First-principles data

| Compound | Space group | Case | Functional | Remark | Result |
|---|---|---|---|---|---|
| B at the Σ9 (114)[1-10] symmetric tilt boundary in body-centred cubic W | - | boundary loaded with 1.17 solute atoms per nm² | GGA-PBEsol | the same calculation in r2SCAN missed its lab check | segregation energy at the most stable site, relative to the most stable site in bulk W (negative = bound) -4.15 eV |
| a 2-atom Mo cluster on bare Si0.5Ge0.5(100), with buckled dimers (p(2×2)) | - | lowest form found, unreacted with the surface | rev-vdW-DF2 | the same calculation in r2SCAN+rVV10 missed its lab check; an atom lies within the surface; rests on an intact structure that is metastable against reacting with the surface | E/atom above the bulk metal 1.75 eV; energy released per atom on forming the adsorbed cluster from free gas-phase atoms (positive if exothermic) 5.01 eV |
| dissociation of adsorbed N2O into adsorbed NO and N on Cu(111) | - | - | harmonic transition-state theory on optB88-vdW//rev-vdW-DF2 | the same calculation in rev-vdW-DF2 missed its lab check on barriers | log10 of the rate constant of the forward reaction in s⁻¹ at 200 °C -3.4; log10 of the rate constant of the forward reaction in s⁻¹ at 300 °C -1.0; log10 of the rate constant of the forward reaction in s⁻¹ at 400 °C 0.8; log10 kb (s⁻¹ per site, unit coverages) at 300 °C 8.8; log10 of the probability of reaction per surface impingement from the gas at 300 °C -13.5 |
| hydroxylated monoclinic ZrO2(-111), with 4.5 bridging OH per nm² | - | bis(cyclopentadienyl)dimethylhafnium adsorbed, 1.33 nm² cell | rev-vdW-DF2//r2SCAN+rVV10 | not checked against measurements; includes a rearrangement of the surface | molecular adsorption energy (negative if bound) -0.90 eV |
| gas-phase ion-pair dissociation e⁻ + AlH2I → AlHI⁺ + H⁻ + e⁻ | - | - | PBE0-D3(BJ)//ωB97X-D3(BJ) | not checked against measurements | thermodynamic threshold energy at 0 K 9.92 eV |
| C | Fd-3m | Al on C's site, charge +1, spin 1, about C3v symmetry, nucleus: C with 3 C at 1.51 Å and 1 Al at 1.76 Å, 2.93 Å from the atom with the most spin | r2SCAN on HSE06 geometries | probably depends on the cell's size | Voronoi atomic spin population ρ 0.007 electrons |
| (100) surface of HfF4 | - | reaction Hf(NH3)* + 4 F* → Hf vacancy + HfF4(NH3)(g) at a top Hf atom (originally bonded to 6 F), 1.52 nm² surface cell | r2SCAN+rVV10 | not checked against measurements | desorption energy of the volatile etch product 4.25 eV |
| interstitial O in amorphous Ga-Zn oxide (Ga:Zn = 1:5) | - | at a site where it rests at charge 0 as a peroxide ion, with O bonded to Ga at 1.94 Å, Zn at 2.05 Å, Zn at 2.23 Å, and O bonded to Zn at 1.97 Å, Zn at 2.14 Å, Fermi level at the conduction band minimum, against ½O2 | HSE06 (relaxed in HSE06) | a learned potential made the glass; not checked against measurements, and a related check on crystals missed; one site in one model | formation energy in charge state 0 0.92 eV; formation energy in charge state -2 -1.34 eV |
| Ru/Ru(2 ML)/Pt(111) (single adatom, pseudomorphic film) | - | - | RPBE | not checked against measurements; the added element's arrangement is assumed | minimum activation energy for surface diffusion by hopping 0.592 eV |
| gas-phase reaction GeH3Ph → GeH2 + C6H6 | - | - | transition-state theory on r2SCAN-D4//PBE0-D3(BJ) | not checked against measurements | decadic logarithm of k∞ in s⁻¹ at a temperature of 200 °C -10.8; decadic logarithm of k∞ in s⁻¹ at a temperature of 300 °C -6.6; decadic logarithm of k∞ in s⁻¹ at a temperature of 400 °C -3.6 |
| isolated In⁰–Te⁰ atom pair | - | lowest electronic state found, relative to the separated-atom limit | scalar-relativistic r2SCAN | not checked against measurements | pair interaction energy at an interatomic distance of 1.4 Å 50.52 eV; pair interaction energy at an interatomic distance of 1.5 Å 32.91 eV; pair interaction energy at an interatomic distance of 1.6 Å 21.15 eV; pair interaction energy at an interatomic distance of 1.8 Å 7.691 eV; pair interaction energy at an interatomic distance of 2 Å 1.382 eV; pair interaction energy at an interatomic distance of 2.2 Å -1.430 eV |
| 2H-MoSe2 (P63/mmc) with Ta on 12.5% of the Mo sites (2.0×10²¹ cm⁻³) | - | bulk layered crystal, periodic array of neutral dopants, at the undoped r2SCAN+rVV10 lattice, no spin-orbit coupling | TASK on r2SCAN+rVV10 geometries | the same calculation in HSE06 missed its lab check | hole optical mass from rigid-band filling of the pure host to the same carrier concentration 1.01 m₀; unscreened plasmon energy of the undoped host at matched hole density in the rigid-band approximation (RBA) 1.66 eV |
| amorphous In-Ga-Zn oxide (In:Ga:Zn = 10:1:1) | - | O atom (bonded to 4 In; 1.81 Å from the defect) at an O vacancy holding one H (charge +1; as H on metal; the missing O was bonded to 4 In; nearest metals In at 2.1 Å, In at 2.2 Å, In at 2.3 Å, In at 2.6 Å and In at 3.5 Å) | LAK on r2SCAN geometries | such values missed their lab check; a learned potential made the glass; the sign means little, as η is near 1 | ¹⁷O quadrupolar coupling constant C_Q -2.29 MHz |
| gas-phase ion-pair dissociation e⁻ + SiOCl2 → SiOCl⁺ + Cl⁻ + e⁻ | - | - | B2GP-PLYP-D3(BJ)//ωB97X-D3(BJ) | not checked against measurements | thermodynamic threshold energy at 0 K 9.99 eV |
| reduced-density amorphous InGaZnO4 (ρ = 5.24 g cm⁻³) | - | O atom (bonded to 1 In and 2 Ga at 1.86 to 2.24 Å), melt-quench model no. 2, without defects | r²SCAN | such values missed their lab check; a learned potential made the glass | ¹⁷O quadrupolar coupling constant C_Q 4.02 MHz; asymmetry ηQ of the quadrupole coupling tensor 0.55 |
| clean Co(0001) surface | - | MoO2Cl2 adsorbed on a full inhibitor layer of 3-hexyne (bound by hexyne → C6H9* + ½ H2; 3.4 per nm²), 1.47 nm² supercell, gas pressure 10 Pa | transition-state theory on r2SCAN+rVV10 | not checked against measurements; with estimated vibrations | log10(equilibrium coverage) of the molecularly adsorbed species at 400 °C, as a fraction of sites and with reactions neglected -7.7 |
| Si2ON2 | Cmc21 | Ir on Si's site | HSE | - | no-phonon line energy for hole trapping by the defect in charge state -1 3.31 eV; lattice relaxation energy for hole capture by the -1 charge state 0.97 eV; average phonon energy ⟨ħω⟩ for hole trapping at a defect of charge -1 80 meV; classical energy barrier for hole capture by multiphonon emission at charge -1 1.40 eV; emission peak energy for radiative hole capture in charge state -1 2.33 eV; spectral width of the emission at T = 300 K (h⁺ capture, initial q = -1) 0.69 eV |
| amorphous-phase Ga2O3 | - | O atom (neighbours Ga at 1.88 Å (which has 5 O), Ga at 1.89 Å (5 O), Ga at 1.91 Å (5 O)), melt-quench model no. 4, without defects | r²SCAN | not checked against measurements; a learned potential made the glass | ΔEB(O 1s, initial state) with respect to the pristine-film O average -0.03 eV |
| the gas-phase dissociation PtOCl⁻ → PtO + Cl⁻ | - | - | ωB97M-V//ωB97X-D3(BJ) | not checked against measurements | E_diss at 0 K 3.32 eV |
| intermediate in the gas-phase ligand metathesis HfCl4 + BH3 → HfHCl3 + BH2Cl | - | in the singlet state, with the new bonds and those yet to be cleaved | PW6B95-D3(BJ)//ωB97X-D3(BJ) | not checked against measurements | ΔH_298 with respect to the isolated reactants -83.0 kJ/mol |
| gas-phase reaction AlH2Me → AlHMe + H | - | - | r2SCAN-D4//PBE0-D3(BJ) | not checked against measurements | bond dissociation enthalpy at 298 K 338.2 kJ/mol |
| gas-phase reaction BH2(OiPr) → BH3 + Me2CO | - | - | r2SCAN-D4//PBE0-D3(BJ) | not checked against measurements | reaction enthalpy at 298 K 205.7 kJ/mol |
| isolated C⁰–Mg⁰ atom pair | - | lowest state identified, spin-unrestricted SCF | scalar-relativistic LDA | unlike r2SCAN's | twice the total spin projection (2S_z) at 0.7 Å 0.00; twice the total spin projection (2S_z) at 1.1 Å 0.00 |
| cubic BAs | - | W incorporated on the B sublattice, -1 charge state, W relaxes to an interstitial-like position next to the vacated site, phonon scattering by free carriers not included | HSE06 (partly with r2SCAN force constants) + T-matrix and Boltzmann transport | the same calculation in r2SCAN missed its lab check on dopants that give free carriers; rough, as it's largely extrapolated to long waves; rough, as its electronic state depends on the k-points; rough, as it relaxed to another structure than r2SCAN's; that move may be an artifact of one k-point | lattice thermal conductivity at 300 K for a defect concentration of 1 × 10²¹ cm⁻³ 24.6 W/(m·K) |
| titanium silicide TiSi2 | Fddd | Si-rich by 0.2 at.%, a < b < c | RPBE + transition-state theory with r2SCAN vibrations | the same calculation in r2SCAN missed its lab check on diffusion in compounds; leaves out a mechanism that could be faster; a lower path may exist | Ea(Df.u., ∥ b, 300 °C) for net transport of whole formula units, non-tracer 4.00 eV; lg(D∥b/(cm²/s)) for net, non-tracer transport of complete formula units, T = 100 °C -55.6; lg(D∥b/(cm²/s)) for net, non-tracer transport of complete formula units, T = 300 °C -36.8; lg(D∥b/(cm²/s)) for net, non-tracer transport of complete formula units, T = 400 °C -31.5 |
| 5-layer WS2 with AbA BaB AbA BaB AbA stacking | - | site order: bottom to top, uppercase = anion | r2SCAN+rVV10 | - | vdW gap d_vdW between layers 1 and 2 from the bottom (atomic plane to atomic plane) 3.132 angstrom; vdW gap d_vdW between layers 2 and 3 from the bottom (atomic plane to atomic plane) 3.124 angstrom; vdW gap d_vdW between layers 3 and 4 from the bottom (atomic plane to atomic plane) 3.124 angstrom; vdW gap d_vdW between layers 4 and 5 from the bottom (atomic plane to atomic plane) 3.132 angstrom |
| clean GaN(0001) with N adatoms, strained by +3.0% in its plane | - | reaction 2 N (adatoms) → N2(g) (desorption of a group V dimer) at two adatoms in neighbouring hollows (bare N and bare N), not counting the cost of moving one adatom there from the 2×2 pattern, 1.11 nm² cell | transition-state theory on HSE06-D3(BJ)//r2SCAN+rVV10 | not checked against measurements; a spin crossing wasn't calculated; the surface rearranged as it relaxed | decadic logarithm of the kinetic constant for passing over the barrier, k in s⁻¹, at 700 °C -3.0; decadic logarithm of the kinetic constant for passing over the barrier, k in s⁻¹, at 900 °C -0.1; decadic logarithm of the kinetic constant for passing over the barrier, k in s⁻¹, at 1100 °C 1.9 |
| gas-phase reaction MoMeCl5 → MoCl5 + Me | - | - | CCSD(T)//PBE0-D3(BJ) | - | bond dissociation enthalpy at 298 K 61.1 kJ/mol |
| polar o-phase (Pca21) Hf0.5Zr0.5O2 (111) layer between two grounded Al (111) contacts | - | film thickness 6 cation planes, chemically ordered alloy, face-centered cubic aluminum strained in-plane to match the film, atomically sharp interfaces, single-domain state, P measured from cubic fluorite | PBEsol on r2SCAN+rVV10 geometries | not checked against measurements | internal electric field along the film normal (positive along the polarization) 0.6 MV/cm |
| the reaction Ti(CH3CH(CH3)O)(NH3)* → Ti(CH3CH(CH3)O)(NH2)* + H* on N/Ti-terminated TiN(100) | - | - | rev-vdW-DF2 | this method missed its lab check; the barrier may be too low, as DFT didn't follow the whole path | Ea from the adsorbed reactant 0.37 eV |
| gas-phase electron-impact dissociative ionization e + AlCl2(SH) → AlCl(SH)⁺ + Cl + 2e | - | - | PBE0-D3(BJ)//ωB97X-D3(BJ) | not checked against measurements | thermodynamic threshold energy at 0 K 12.41 eV |
| clean Ru(0001) surface | - | C atom (in C11H13Hf; bonded to H, 2 C and Hf, and to Ru of the surface; one of 2 alike) of reacted HfCp2Me2 (split into C11H13Hf (on Ru) and CH3 (on Ru)), adsorbate coverage of 0.99 per nm² | r2SCAN on r2SCAN+rVV10 geometries | other products may be lower | net Bader charge of the carbon atom in the ground state -0.29 e; Bader charge on C in the core-hole state, including the charge of the hole -1.28 e; adsorbate Bader electron gain in the core-hole state (overstates charge transfer) 0.78; difference between the highest and lowest initial-state C 1s shifts of like atoms 0.06 eV |